Simulation summary

DFT (r2SCAN) predicts that ordered Al<sub>0.2</sub>Ga<sub>0.8</sub>P<sub>0.8</sub>Sb<sub>0.2</sub> [#160] has an E<sub>form</sub> of -0.45 eV per atom.
PET-OMat-S (machine-learned potential) gives SnNiPtSc [#216] an E<sub>form</sub> of -0.72 eV per atom.
DFT (r2SCAN) predicts that Zn<sub>2</sub>BeSSe<sub>2</sub> [#44] has an E<sub>form</sub> of -0.90 eV per atom.
PET-OMat-S (machine-learned potential) predicts that NbSnGe<sub>2</sub> [#26] has an E<sub>form</sub> of 0.02 eV per atom.